{"compound": "Lu2Ge3O9", "space_group": "P213, no. 198", "method": "r2SCANh", "calculated energy band gap [eV]": 5.57}